Relaxed structures from a DFT study of the reaction Ru(chd)(CO)3* → Ru(CO)3* + chd* on Ru(10-15) precovered with 5.9 O per nm²

They can include metastable forms and reference structures, such as a clean host or a free molecule. Learned potentials proposed many of the starting structures, and made any amorphous part.

A slab (O10Ru100), relaxed in rev-vdW-DF2 with the first 50 atoms held:
110
Lattice="14.2115 0 0 -6.4626 11.9131 0 0 0 27.5" pbc="T T F"
Ru 7.378 0.919 6
Ru 6.086 3.301 6
Ru 4.793 5.684 6
Ru 3.501 8.067 6
Ru 2.208 10.449 6
Ru 0.273 0.148 6.134
Ru -1.02 2.53 6.134
Ru -2.312 4.913 6.134
Ru -3.605 7.296 6.134
Ru -4.897 9.678 6.134
Ru 4.793 1.058 6.803
Ru 3.501 3.441 6.803
Ru 2.208 5.824 6.803
Ru 0.916 8.206 6.803
Ru -0.377 10.589 6.803
Ru 11.899 0.287 6.937
Ru 10.607 2.67 6.937
Ru 9.314 5.053 6.937
Ru 8.022 7.435 6.937
Ru 6.729 9.818 6.937
Ru 2.208 1.198 7.607
Ru 0.916 3.581 7.607
Ru -0.377 5.963 7.607
Ru -1.669 8.346 7.607
Ru -2.962 10.729 7.607
Ru 9.314 0.427 7.741
Ru 8.022 2.81 7.741
Ru 6.729 5.192 7.741
Ru 5.437 7.575 7.741
Ru 4.144 9.957 7.741
Ru -0.377 1.338 8.41
Ru -1.669 3.72 8.41
Ru -2.962 6.103 8.41
Ru -4.254 8.485 8.41
Ru -5.547 10.868 8.41
Ru 6.729 0.567 8.544
Ru 5.437 2.949 8.544
Ru 4.144 5.332 8.544
Ru 2.852 7.714 8.544
Ru 1.559 10.097 8.544
Ru 11.25 1.477 9.214
Ru 9.957 3.86 9.214
Ru 8.665 6.242 9.214
Ru 7.372 8.625 9.214
Ru 6.08 11.008 9.214
Ru 4.144 0.706 9.348
Ru 2.852 3.089 9.348
Ru 1.559 5.471 9.348
Ru 0.267 7.854 9.348
Ru -1.026 10.237 9.348
Ru 8.694 1.63 10.031
Ru 7.378 4 10.013
Ru 6.082 6.385 9.998
Ru 4.805 8.78 10.021
Ru 3.485 11.141 9.993
Ru 0.287 3.221 10.124
Ru -1.008 5.627 10.118
Ru -2.338 8.006 10.11
Ru 1.572 0.855 10.156
Ru -3.602 10.368 10.178
Ru 6.094 1.759 10.79
Ru 4.778 4.126 10.795
Ru 3.485 6.518 10.801
Ru 2.17 8.901 10.804
Ru 0.901 11.29 10.817
Ru 13.207 0.983 10.901
Ru 11.864 3.367 10.913
Ru 10.597 5.74 10.924
Ru 9.286 8.12 10.93
Ru 7.993 10.504 10.923
Ru 2.171 4.263 11.609
Ru 0.954 6.658 11.606
Ru -0.363 9.042 11.637
Ru 3.468 1.884 11.668
Ru 9.276 3.508 11.745
Ru 8 5.851 11.727
Ru -1.704 11.438 11.663
Ru 10.587 1.126 11.773
Ru 6.673 8.248 11.841
Ru 5.413 10.681 11.773
Ru -0.45 4.455 12.349
Ru 0.926 2.091 12.383
Ru -1.651 6.672 12.445
Ru -2.991 9.148 12.438
Ru 2.826 10.745 12.449
Ru -4.186 11.61 12.39
Ru 7.975 1.271 12.479
Ru 6.664 3.637 12.475
Ru 5.437 6.074 12.487
Ru 4.159 8.374 12.51
Ru 12.53 2.21 13.085
Ru 11.327 4.589 13.082
Ru 9.868 6.82 13.129
Ru 8.642 9.345 13.14
Ru 5.495 1.447 13.227
Ru 7.34 11.683 13.193
Ru 4.193 3.763 13.304
O -1.336 8.445 13.277
Ru 0.318 11.069 13.308
O 11.776 0.068 13.376
Ru 2.852 6.172 13.352
Ru 1.691 8.542 13.378
O 5.76 7.745 13.603
O -1.264 5.369 13.99
O -5.185 11.119 14.023
O -0.067 1.645 14.075
O -4.025 8.481 14.08
O 3.358 4.704 14.61
O 0.838 9.876 14.581
O 2.104 7.275 14.72
